According to DFT (PBE), Hf incorporated on the Ti sublattice (Hf$_{\mathrm{Ti}}$) in TaTiCN (P4/mmm, tetragonal) (1 in 8) has a unit cell dimension a of 3.107 Å, a lattice parameter c of 4.394 Å, an average distance from the dopant site to its 6 nearest neighbors of 2.234 Å and a ΔV$_{atom}$/V$_{atom}$ of 1.330 %. According to HSEsol, a neutral vacancy on the Te sublattice (V$_{\mathrm{Te}}$) (6-fold site) in a sheet of Sb$_{4}$S$_{3}$SeTe$_{2}$ (20-atom cell) (remark: doubtful: the step to a band edge, which was taken from another method's bands, may not hold here) has a computed energy of the lowest unoccupied state relative to the highest occupied state of 0.000 eV.